Simulation summary

Ba2Mg0.5Zn0.5TeO6 (space group Fm-3m), random solid solution by r²SCAN -> mixing energy -0.3 meV/atom, interaction parameter -0.011 eV per shared site, density 6.68 g/cm³, volume above Vegard's law 0.0 %
YxIn1−xTaO4 (x = 0.35) (space group P2/c), random solid solution by r²SCAN -> mixing energy 12.9 meV/atom, interaction parameter 0.340 eV per shared site, density 7.87 g/cm³, volume above Vegard's law 1.3 %
Y2Mo0.25Ti1.75O7 (space group Fd-3m), random solid solution by r²SCAN+U -> mixing energy 2.3 meV/atom, interaction parameter 0.118 eV per shared site, net spin moment 0.05 μB/atom, density 5.08 g/cm³, volume above Vegard's law 0.0 %
Sr(Rh1−xIrx)2 (x = 0.75) (space group Fd-3m), random solid solution by r²SCAN -> mixing energy -7.1 meV/atom, interaction parameter -0.057 eV per shared site, net spin moment 0.00 μB/atom, density 12.4 g/cm³, volume above Vegard's law 0.3 %